DFT results

[PBEsol] Al2 Se5 (I4/m, tetragonal): electron effective mass = 0.57 m₀